Computed values

## Hf2PtS5Se, sheet
BLYP results
calculated smallest valence-to-conduction band gap at the same k-point: 1.266 eV